Computed values

When NH<sub>2</sub> adsorbed on Ru(0001) with a precoverage of 5.9 NH nm⁻² (periodic surface cell of 1.02 square nanometres) is calculated with rev-vdW-DF2 (remark: this method missed its lab check on clean surfaces; the layer rearranges into a lower form than its reference), the formation energy (against NH3(g) and H2(g)) is -0.56 eV and the change in adsorption energy from the clean surface (positive if weaker) is 0.19 eV.